crystal; symmetry; case; functional; remark; result
CaNi4O8; R-3m, #166; oxygen-site phosphorus (site 2 of 2), x_P = 12.5%; PBEsol+U; -; net spin moment of the cell 1 μB
reidite (ZrSiO4); I41/a, #88; silicon-site arsenic, 1 of 4 replaced; GAM; -; "net spin moment of the cell 1 μB; largest spin moment on one atom 0.262 μB"
BaMnS2O8; P321, #150; neutral manganese interstitial, supercell of 36 atoms; r²SCAN-L; -; "net spin moment of the cell 18 μB; largest spin moment on one atom 4.305 μB"
TaMoSe2Te2; P3m1; As substituting for Te (site 1 of 4), 1 in 12; r²SCAN+rVV10; doubtful; "net spin moment of the cell 4.933 μB; largest spin moment on one atom 0.539 μB"
Ba2SeTe; P4/mmm, #123; neutral tellurium vacancy, supercell of 32 atoms; r²SCAN+rVV10; doubtful; "net spin moment of the cell 0.222 μB; largest spin moment on one atom 0.006 μB"
RbSb; P212121, #19; antimony-site lead (7-fold site), 1 of 16 replaced; r²SCAN+rVV10; -; "net spin moment of the cell 1 μB; largest spin moment on one atom 0.258 μB"
FeF3; I41/amd, #141; iron-site manganese, 1 of 8 replaced; PBEsol; -; "net spin moment of the cell 1 μB; largest spin moment on one atom 3.957 μB"
Mg3Cd3Se4Te2; P3m1; Bi substituting for Te (next to 4 Cd), 1 in 8; r²SCAN+D3(BJ); doubtful: the moment doesn't fit the electron count, so bands are partly filled on this k-mesh; "net spin moment of the cell 0.771 μB; largest spin moment on one atom 0.234 μB"